First-principles data

formula  symmetry  case  theory  result  experiment
Ce2Os3Pt  P63/mmc  no spin  PBE  density ρ 15.45 g cm⁻³; cohesive energy 6.96 eV atom⁻¹; N(EF) 1.47 per eV per atom  -
Er3LaCO4  Cmc21, #36  -  PBE  density ρ 8.81 g cm⁻³; energy relative to the most stable decomposition products 33 meV atom⁻¹  -
Ni2CoO6  P-31m  -  r2SCAN+rVV10  density ρ 5.23 g cm⁻³; energy relative to the most stable decomposition products 52 meV atom⁻¹; cohesive energy 4.51 eV atom⁻¹  -
NbNaOBr4  P1, #1  -  rev-vdW-DF2  density ρ 3.99 g cm⁻³; energy relative to the most stable decomposition products 26 meV atom⁻¹  -
LiBH4  Cc, #9  -  r2SCAN  density ρ 0.73 g cm⁻³; cohesive energy 3.21 eV atom⁻¹  LiBH4 (Pnma): density = 0.68 g/cm³
Sm8Ag31In9  R3m  -  r2SCAN  density ρ 9.44 g cm⁻³; energy relative to the most stable decomposition products 28 meV atom⁻¹; N(EF) 0.26 per eV per atom  -
NOCl  Pnma, #62  -  r2SCAN+D4  density ρ 1.96 g cm⁻³; energy relative to the most stable decomposition products 107 meV atom⁻¹  -
Fe2O5C  Cmm2, #35  -  PBE  density ρ 2.23 g cm⁻³; energy relative to the most stable decomposition products 39 meV atom⁻¹; cohesive energy 5.43 eV atom⁻¹  -
K3FeO3  C2/m  -  r2SCAN  density ρ 2.96 g cm⁻³; energy relative to the most stable decomposition products 11 meV atom⁻¹; cohesive energy 3.87 eV atom⁻¹  -
CuMg2  I4/mcm, #140  -  r2SCAN  density ρ 3.49 g cm⁻³; energy relative to the most stable decomposition products 8 meV atom⁻¹; cohesive energy 2.53 eV atom⁻¹; N(EF) 0.33 per eV per atom  -
Ga2O3  Pnma, #62  spin polarization neglected  PBE  density ρ 6.12 g cm⁻³; cohesive energy 4.41 eV atom⁻¹  Ga2O3 (C2/m): cohesive energy = 4.94 eV per atom (heats of formation); Ga2O3 (α, R-3c): density = 6.48 g/cm³ (293 K)
SF2  P41212  -  r2SCAN+D4  density ρ 2.16 g cm⁻³; energy relative to the most stable decomposition products 413 meV atom⁻¹  -
VCoAs2O6  P4122, #91  -  r2SCAN+U  density ρ 3.52 g cm⁻³; energy relative to the most stable decomposition products 87 meV atom⁻¹  -
ZnBaO2  I-42d, #122  -  r2SCAN  density ρ 6.19 g cm⁻³; energy relative to the most stable decomposition products 92 meV atom⁻¹; cohesive energy 4.47 eV atom⁻¹  -
NbLi3O4  P63/mmc, #194  -  r2SCAN  density ρ 3.55 g cm⁻³; cohesive energy 5.43 eV atom⁻¹  -
AlRh2Sc  P4/mmm, #123  -  r2SCAN  density ρ 7.77 g cm⁻³; energy relative to the most stable decomposition products 54 meV atom⁻¹; cohesive energy 5.73 eV atom⁻¹; N(EF) 0.27 per eV per atom  -